{"compound": "4H-SiC", "space_group": "P63mc", "system": "Rh on C's site, 4H polytype, quasi-cubic (k) C site, charge -1, Rh relaxed off the site, no free-carrier scattering, 1e20 defects/cm³", "method": "HSE06 (partly with r2SCAN force constants) + T-matrix and Boltzmann transport", "remark": "the same calculation in r2SCAN missed its lab check on dopants that give free carriers; the defect's scattering is probably a little low; from a small supercell, whose images affect the defect strongly", "κL (⊥ c, 300 K) [W/(m·K)]": 153, "κL ∥ c at 300 K [W/(m·K)]": 137}
{"compound": "bixbyite In2O3", "space_group": "Ia-3, No. 206", "system": "nickel in an interstitial position, q = +4, defect density 1×10²⁰ cm⁻³, without phonon-carrier scattering", "method": "PBEsol (partly with r2SCAN force constants) + T-matrix and Boltzmann transport", "remark": "the same calculation in r2SCAN missed its lab check on dopants that give free carriers; the defect's scattering is probably a little low", "lattice thermal conductivity (T = 300 K, boundary mean free path Λb = 20 nm) [W/(m·K)]": 2.59, "lattice thermal conductivity (T = 300 K, boundary mean free path Λb = 100 nm) [W/(m·K)]": 3.61, "lattice thermal conductivity (T = 300 K, boundary mean free path Λb = 1000 nm) [W/(m·K)]": 5.51}
{"compound": "α-Al2O3", "space_group": "R-3c, No. 167", "system": "platinum-on-aluminum substitution, charge state -3, off-center Pt, free-carrier scattering neglected, defect concentration 1×10²⁰ cm⁻³, directionally averaged", "method": "r2SCAN + T-matrix and Boltzmann transport", "remark": "this method missed its lab check on dopants that give free carriers; the defect's scattering is probably a little low; may not be converged in the phonon mesh", "lattice thermal conductivity (T = 300 K, boundary mean free path Λb = 20 nm) [W/(m·K)]": 9.08, "lattice thermal conductivity (T = 300 K, boundary mean free path Λb = 100 nm) [W/(m·K)]": 12.6, "lattice thermal conductivity (T = 300 K, boundary mean free path Λb = 1000 nm) [W/(m·K)]": 16.5}
{"compound": "monoclinic HfO2", "space_group": "P21/c", "system": "N on O's site, threefold O site, charge +4, 1 unpaired electron, N relaxed off the site, like an interstitial beside a vacancy, no free-carrier scattering, 1e20 defects/cm³, axes a < b < c", "method": "HSE06 (partly with r2SCAN force constants) + T-matrix and Boltzmann transport", "remark": "the same calculation in r2SCAN missed its lab check on dopants that give free carriers; the defect's scattering is probably a little low; leaves out scattering by the defect's spin or reorientation; the host's anharmonic force constants fit less well than usual", "lattice thermal conductivity along the a axis at 300 K [W/(m·K)]": 9.75, "κL along b at 300 K [W/(m·K)]": 10.2, "lattice thermal conductivity perpendicular to the ab plane at 300 K [W/(m·K)]": 8.55}
{"compound": "Si", "system": "bromine on a lattice site, charge state +2, 1 unpaired electron, free-carrier scattering neglected", "method": "HSE06 (partly with r2SCAN force constants) + T-matrix and Boltzmann transport", "remark": "the same calculation in r2SCAN missed its lab check on dopants that give free carriers; leaves out scattering by the defect's spin or reorientation; rough, as it's largely extrapolated to long waves; from a small supercell, whose images affect the defect strongly; rough, as an atom is too loosely held to be harmonic", "phonon heat conductivity for 1 × 10²¹ defects per cubic centimeter at 300 K [W/(m·K)]": 18.3}
{"compound": "c-BN", "system": "chlorine-on-nitrogen substitution, neutral charge state", "method": "PBEsol (partly with r2SCAN force constants) + T-matrix and Boltzmann transport", "remark": "the same calculation in r2SCAN missed its lab check; from a small supercell, whose images affect the defect strongly", "lattice thermal conductivity at 300 K for a defect concentration of 1 × 10¹⁷ cm⁻³ [W/(m·K)]": 866, "300 K lattice thermal conductivity at a defect density of 1E18 cm-3 [W/(m·K)]": 840, "lattice thermal conductivity at 300 K for a defect concentration of 1 × 10¹⁹ cm⁻³ [W/(m·K)]": 684, "κ_latt(300 K) at a defect concentration of 1×10²⁰ cm⁻³ [W/(m·K)]": 360, "phonon heat conductivity for 1 × 10²¹ defects per cubic centimeter at 300 K [W/(m·K)]": 145}
{"compound": "cubic BAs", "system": "cobalt in an interstitial position, q = +1, S = 2/2, without phonon–carrier scattering, n_def = 1×10²⁰ cm⁻³", "method": "PBEsol (partly with r2SCAN force constants) + T-matrix and Boltzmann transport", "remark": "the same calculation in r2SCAN missed its lab check on dopants that give free carriers; leaves out scattering by the defect's spin or reorientation; from a small supercell, whose images affect the defect strongly", "LTC at 300 K with the defect modelled as massless and altering only the interatomic force constants [W/(m·K)]": 178}
{"compound": "ZnSe", "system": "carbon-on-selenium substitution, q = -2, defect density 1×10²⁰ cm⁻³, without phonon-carrier scattering", "method": "HSE06 (partly with r2SCAN force constants) + T-matrix and Boltzmann transport", "remark": "the same calculation in r2SCAN missed its lab check on dopants that give free carriers", "κ_lat at 300 K with the defects modeled as pure mass disorder [W/(m·K)]": 15.9}